First-principles data

formula; symmetry; system; theory; remark; result
wurtzite InN; P63mc; interstitial Fe, charge +2, 4 unpaired electrons, no free-carrier scattering, 1e20 defects/cm³; PBEsol (partly with r2SCAN force constants) + T-matrix and Boltzmann transport; "the same calculation in r2SCAN missed its lab check on dopants that give free carriers; the defect's scattering is probably a little low; leaves out scattering by the defect's spin or reorientation; the host's gap nearly or wholly closes in this functional"; "average phonon-defect scattering rate at 0.5 THz 0.018 ns⁻¹; average phonon-defect scattering rate at 1 THz 0.35 ns⁻¹; average phonon-defect scattering rate at 1.5 THz 2.6 ns⁻¹; average phonon-defect scattering rate at 2 THz 18 ns⁻¹; average phonon-defect scattering rate at 3 THz 85 ns⁻¹; average phonon-defect scattering rate at 4 THz 84 ns⁻¹"
hexagonal GaN; -; substitutional Re on the Ga site (Re_Ga), q = +2, S = 2/2, without phonon–carrier scattering, n_def = 1×10²⁰ cm⁻³; HSE06 (partly with r2SCAN force constants) + T-matrix and Boltzmann transport; "the same calculation in r2SCAN missed its lab check on dopants that give free carriers; the defect's scattering is probably a little low; leaves out scattering by the defect's spin or reorientation; from a small supercell, whose images affect the defect strongly"; "average phonon-defect scattering rate at 1 THz 0.19 ns⁻¹; average phonon-defect scattering rate at 1.5 THz 1.3 ns⁻¹; average phonon-defect scattering rate at 2 THz 6.8 ns⁻¹; average phonon-defect scattering rate at 3 THz 160 ns⁻¹; average phonon-defect scattering rate at 4 THz 77 ns⁻¹; average phonon-defect scattering rate at 6 THz 62 ns⁻¹"
monoclinic ZrO2; P21/c; Sb on Zr's site, charge +1, no free-carrier scattering, 1e20 defects/cm³; HSE06 (partly with r2SCAN force constants) + T-matrix and Boltzmann transport; "the same calculation in r2SCAN missed its lab check on dopants that give free carriers; the defect's scattering is probably a little low; the host's anharmonic force constants fit less well than usual"; "average phonon-defect scattering rate at 1.5 THz 2.1 ns⁻¹; average phonon-defect scattering rate at 2 THz 9.0 ns⁻¹; average phonon-defect scattering rate at 3 THz 75 ns⁻¹; average phonon-defect scattering rate at 4 THz 60 ns⁻¹; average phonon-defect scattering rate at 6 THz 64 ns⁻¹; average phonon-defect scattering rate at 8 THz 93 ns⁻¹"
diamond cubic Si; Fd-3m; substitutional Sr impurity (Sr_Si), charge state +1, 1 unpaired electron, off-center Sr, free-carrier scattering neglected, defect concentration 1×10²⁰ cm⁻³; HSE06 (partly with r2SCAN force constants) + T-matrix and Boltzmann transport; "the same calculation in r2SCAN missed its lab check on dopants that give free carriers; leaves out scattering by the defect's spin or reorientation; rough, as its spin state depends on the k-points; rough, as an atom is too loosely held to be harmonic"; "average phonon-defect scattering rate at 1 THz 4.1 ns⁻¹; average phonon-defect scattering rate at 1.5 THz 260 ns⁻¹; average phonon-defect scattering rate at 2 THz 90 ns⁻¹; average phonon-defect scattering rate at 3 THz 84 ns⁻¹; average phonon-defect scattering rate at 4 THz 200 ns⁻¹; average phonon-defect scattering rate at 6 THz 190 ns⁻¹"
β-Ga2O3; C2/m; Ir on Ga's site, octahedral Ga site, neutral, 1e20 defects/cm³; r2SCAN + T-matrix and Boltzmann transport; "this method missed its lab check; the longest shear waves are probably too slow"; average phonon-defect scattering rate at 1 THz 0.37 ns⁻¹
3C-SiC; F-43m; Sn on C's site, charge +2, 2 unpaired electrons, no free-carrier scattering, 1e20 defects/cm³; r2SCAN + T-matrix and Boltzmann transport; "this method missed its lab check on dopants that give free carriers; the defect's scattering is probably a little low; leaves out scattering by the defect's spin or reorientation; rough, as its electronic state depends on the k-points"; "average phonon-defect scattering rate at 2 THz 3.0 ns⁻¹; average phonon-defect scattering rate at 3 THz 240 ns⁻¹; average phonon-defect scattering rate at 4 THz 330 ns⁻¹; average phonon-defect scattering rate at 6 THz 160 ns⁻¹; average phonon-defect scattering rate at 8 THz 220 ns⁻¹; average phonon-defect scattering rate at 12 THz 150 ns⁻¹"
ZnTe; F-43m; substitutional Sn on the Zn site (Sn_Zn), charge state 0, off-center Sn resembling a vacancy-interstitial pair, defect density 1e20 cm⁻³; r2SCAN + T-matrix and Boltzmann transport; this method missed its lab check; "average phonon-defect scattering rate at 0.5 THz 0.43 ns⁻¹; average phonon-defect scattering rate at 1 THz 22 ns⁻¹; average phonon-defect scattering rate at 1.5 THz 79 ns⁻¹; average phonon-defect scattering rate at 2 THz 67 ns⁻¹"
ZnInGaO4; R3m; Zr on Zn's site, ordered model, charge +2, no free-carrier scattering, 1e20 defects/cm³; PBEsol (partly with r2SCAN force constants) + T-matrix and Boltzmann transport; "the same calculation in r2SCAN missed its lab check on dopants that give free carriers; the defect's scattering is probably a little low; the real, disordered material conducts heat much less well"; "average phonon-defect scattering rate at 0.5 THz 0.016 ns⁻¹; average phonon-defect scattering rate at 1.5 THz 1.9 ns⁻¹"
AlSb; F-43m; Ta on Al's site, neutral, 2 unpaired electrons, 1e20 defects/cm³; PBEsol (partly with r2SCAN force constants) + T-matrix and Boltzmann transport; "the same calculation in r2SCAN missed its lab check; leaves out scattering by the defect's spin or reorientation"; "average phonon-defect scattering rate at 0.5 THz 0.25 ns⁻¹; average phonon-defect scattering rate at 1 THz 11 ns⁻¹; average phonon-defect scattering rate at 1.5 THz 100 ns⁻¹; average phonon-defect scattering rate at 2 THz 59 ns⁻¹; average phonon-defect scattering rate at 3 THz 16 ns⁻¹"
wurtzite ZnO; P63mc; substitutional Cu on the Zn site (Cu_Zn), q = +1, S = 2/2, without phonon–carrier scattering, n_def = 1×10²⁰ cm⁻³; HSE06 (partly with r2SCAN force constants) + T-matrix and Boltzmann transport; "the same calculation in r2SCAN missed its lab check on dopants that give free carriers; the defect's scattering is probably a little low; leaves out scattering by the defect's spin or reorientation; the change in the bonds probably reaches beyond the atoms calculated; from a small supercell, whose images affect the defect strongly; the longest shear waves are probably too slow"; "average phonon-defect scattering rate at 0.5 THz 0.11 ns⁻¹; average phonon-defect scattering rate at 1 THz 1.7 ns⁻¹"
zinc-blende InAs; F-43m; substitutional Mn on the In site (Mn_In), q = -1, S = 5/2, without phonon–carrier scattering, n_def = 1×10²⁰ cm⁻³; PBEsol (partly with r2SCAN force constants) + T-matrix and Boltzmann transport; "the same calculation in r2SCAN missed its lab check on dopants that give free carriers; the defect's scattering is probably a little low; leaves out scattering by the defect's spin or reorientation; the change in the bonds probably reaches beyond the atoms calculated; the host's gap nearly or wholly closes in this functional"; "average phonon-defect scattering rate at 0.5 THz 0.097 ns⁻¹; average phonon-defect scattering rate at 1 THz 3.6 ns⁻¹; average phonon-defect scattering rate at 1.5 THz 36 ns⁻¹; average phonon-defect scattering rate at 2 THz 36 ns⁻¹"
zinc-blende ZnSe; F-43m; P on Se's site, charge -1, no free-carrier scattering, 1e20 defects/cm³; PBEsol (partly with r2SCAN force constants) + T-matrix and Boltzmann transport; "the same calculation in r2SCAN missed its lab check on dopants that give free carriers; the defect's scattering is probably a little low"; "average phonon-defect scattering rate at 0.5 THz 0.013 ns⁻¹; average phonon-defect scattering rate at 1 THz 0.29 ns⁻¹; average phonon-defect scattering rate at 1.5 THz 2.6 ns⁻¹; average phonon-defect scattering rate at 2 THz 24 ns⁻¹; average phonon-defect scattering rate at 3 THz 43 ns⁻¹"
cubic BAs; F-43m; W at an interstitial site (W_i), electrically neutral, 1x10^20 defects/cc; HSE06 (partly with r2SCAN force constants) + T-matrix and Boltzmann transport; "the same calculation in r2SCAN missed its lab check; from a small supercell, whose images affect the defect strongly"; "average phonon-defect scattering rate at 1.5 THz 4.1 ns⁻¹; average phonon-defect scattering rate at 2 THz 21 ns⁻¹; average phonon-defect scattering rate at 3 THz 420 ns⁻¹; average phonon-defect scattering rate at 4 THz 160 ns⁻¹; average phonon-defect scattering rate at 6 THz 140 ns⁻¹; average phonon-defect scattering rate at 8 THz 160 ns⁻¹"
cubic AlP; -; substitutional Fe on the Al site (Fe_Al), defect conc. 1E20/cm³, zero charge, 5 unpaired e⁻; PBEsol (partly with r2SCAN force constants) + T-matrix and Boltzmann transport; "the same calculation in r2SCAN missed its lab check; leaves out scattering by the defect's spin or reorientation"; "average phonon-defect scattering rate at 1 THz 0.12 ns⁻¹; average phonon-defect scattering rate at 1.5 THz 0.77 ns⁻¹; average phonon-defect scattering rate at 2 THz 3.3 ns⁻¹; average phonon-defect scattering rate at 3 THz 64 ns⁻¹; average phonon-defect scattering rate at 4 THz 63 ns⁻¹; average phonon-defect scattering rate at 6 THz 52 ns⁻¹"
wurtzite AlN; P63mc; Ti on Al's site, charge -1, 2 unpaired electrons, no free-carrier scattering, 1e20 defects/cm³; PBEsol (partly with r2SCAN force constants) + T-matrix and Boltzmann transport; "the same calculation in r2SCAN missed its lab check on dopants that give free carriers; the defect's scattering is probably a little low; leaves out scattering by the defect's spin or reorientation"; "average phonon-defect scattering rate at 2 THz 1.0 ns⁻¹; average phonon-defect scattering rate at 3 THz 9.9 ns⁻¹; average phonon-defect scattering rate at 4 THz 130 ns⁻¹; average phonon-defect scattering rate at 6 THz 170 ns⁻¹; average phonon-defect scattering rate at 8 THz 110 ns⁻¹; average phonon-defect scattering rate at 12 THz 96 ns⁻¹"
rutile SnO2; P42/mnm; substitutional Mg on the Sn site (Mg_Sn), q = -1, 1 unpaired spin, defect density 1e20 cm⁻³, without phonon-carrier scattering; r2SCAN + T-matrix and Boltzmann transport; "this method missed its lab check on dopants that give free carriers; the defect's scattering is probably a little low; leaves out scattering by the defect's spin or reorientation; the change in the bonds probably reaches beyond the atoms calculated; sensitive to a small gap between the defect's levels"; "average phonon-defect scattering rate at 1.5 THz 2.5 ns⁻¹; average phonon-defect scattering rate at 2 THz 7.3 ns⁻¹; average phonon-defect scattering rate at 3 THz 81 ns⁻¹; average phonon-defect scattering rate at 4 THz 83 ns⁻¹; average phonon-defect scattering rate at 6 THz 110 ns⁻¹; average phonon-defect scattering rate at 8 THz 110 ns⁻¹"
zinc-blende BP; F-43m; Cu on B's site, charge -2, no free-carrier scattering, 1e20 defects/cm³; HSE06 (partly with r2SCAN force constants) + T-matrix and Boltzmann transport; "the same calculation in r2SCAN missed its lab check on dopants that give free carriers; from a small supercell, whose images affect the defect strongly"; "average phonon-defect scattering rate at 1.5 THz 0.17 ns⁻¹; average phonon-defect scattering rate at 2 THz 0.64 ns⁻¹; average phonon-defect scattering rate at 3 THz 6.4 ns⁻¹; average phonon-defect scattering rate at 4 THz 140 ns⁻¹; average phonon-defect scattering rate at 6 THz 84 ns⁻¹; average phonon-defect scattering rate at 8 THz 110 ns⁻¹"
cubic BN; -; Mg at an interstitial site (Mg_i), electrically neutral, 1x10^20 defects/cc; r2SCAN + T-matrix and Boltzmann transport; this method missed its lab check; "average phonon-defect scattering rate at 3 THz 1.8 ns⁻¹; average phonon-defect scattering rate at 4 THz 7.4 ns⁻¹; average phonon-defect scattering rate at 6 THz 130 ns⁻¹; average phonon-defect scattering rate at 8 THz 380 ns⁻¹; average phonon-defect scattering rate at 12 THz 220 ns⁻¹; average phonon-defect scattering rate at 16 THz 240 ns⁻¹"
cubic diamond (C); -; substitutional Mo impurity (Mo_C), 1×10²⁰ cm⁻³ defects in the +2 charge state, Mo displaced from the lattice site on relaxation, without phonon–carrier scattering; r2SCAN + T-matrix and Boltzmann transport; this method missed its lab check on dopants that give free carriers; "average phonon-defect scattering rate at 4 THz 4.3 ns⁻¹; average phonon-defect scattering rate at 6 THz 77 ns⁻¹; average phonon-defect scattering rate at 8 THz 850 ns⁻¹; average phonon-defect scattering rate at 12 THz 120 ns⁻¹; average phonon-defect scattering rate at 16 THz 190 ns⁻¹; average phonon-defect scattering rate at 24 THz 180 ns⁻¹"